| formula | space group | system | method | remark | result |
|---|---|---|---|---|---|
| mercury zinc tin phosphide (HgZn2Sn3P6) | P-4m2 | In_Sn (site 2 of 2), 1 of 6 replaced | revPBE | doubtful: it includes the strain energy of another functional's geometry | substitution energy 0.34 eV |
| δ-molybdenum mononitride | P63mc | In_Mo (site 1 of 2), 1 of 16 replaced | LDA | - | density of states within about 0.4 eV of the Fermi level 0.403 states/eV per atom |
| magnesium beryllium oxide (MgBeO2) | P3m1 | - | PBEsol | - | volume 9.4 Å³/atom |
| HfTi2C3 | P-3m1 | neutral O interstitial, 24-atom cell | r²SCAN | - | largest shift of a host atom 0.234 Å |